DFT results

Crystal; Symmetry; Case; Method; Remark; Result; lab value
AlGaIn2P4; R3m, No. 160; neutral antisite phosphorus on the gallium sublattice (P_Ga), 32-atom supercell; DFT-r2SCAN; doubtful; "total spin magnetic moment of the cell 0.187 Bohr magnetons; maximum local spin moment 0.025 Bohr magnetons"; -
zinc-blende SiGe; F-43m; -; PET-OMAD-S (machine-learned potential); -; atomic volume 21.2 Å³ per atom; -
1T-S2Sn; -; atomically thin sheet, N = 2 layers; rev-vdW-DF2; -; calculated bandgap 1.42 eV; S2Sn (P-3m1): band gap 2.27 eV (monolayer)
HfN4TiZr2; P4/mmm, No. 123; neutral vacant hafnium site (Va_Hf), 32-atom supercell; r2SCAN+rVV10; -; density of states N(E) averaged over approximately EF ± 0.4 eV 0.357 states/eV per atom; -
orthorhombic F2Pb (001) surface; -; 11.5 Å thin film; DFT-PBE; -; "mean NN distance 2.397 Å; distance between the top and bottom atomic planes of the slab 9.917 Å; minimum atomic pair distance r_min 2.276 Å"; -
Na2NbO6Ta (11-20) surface; R-3, No. 148; 5.5 Å thin film; DFT-PBEsol; -; surface energy 0.85 J m-2; -
EuF2; Fm-3m, No. 225; -; DFT-PBEsol; -; "density of states N(E) averaged over approximately EF ± 0.4 eV 0.360 states/eV per atom; spin polarization near EF 92.24 %; maximum local spin moment 6.664 Bohr magnetons"; -
Pt2SSe2Te; Cm; (010) surface, 7.6 Å film; DFT-PBE; -; surface energy 0.83 J m-2; -
ordered Ge1.5Si1.5N4; Pm, No. 6; aluminum-for-germanium substitution (Al_Ge) (site 2 of 3), 1 out of 6; DFT-HSE06; doubtful; "total spin magnetic moment of the cell 0.000 Bohr magnetons; maximum local spin moment 0.221 Bohr magnetons"; -
Al2RhRu (110) surface; P4/mmm, No. 123; 10.5 Å thin film; PET-OMat-S (machine-learned potential); -; surface energy 2.05 J m-2; -
ThCo2As2; P4/nmm; (100) surface, 6.2 Å film; DFT-PBEsol; -; magnetic moment per atom 0.07 μ_B/atom; -
CoMoSi; F-43m, No. 216; -; DFT-PBE; -; maximum local spin moment 0.179 Bohr magnetons; -